DFT results

PbGe3Sn2S2Se4 in Amm2 was studied in B1WC (remark: doubtful: it includes the strain energy of another functional's geometry), where its ΔH_mix relative to Pb2SnSSe2 (I4mm) and Ge2SnSSe2 (I4mm) equals 2.490 meV/atom.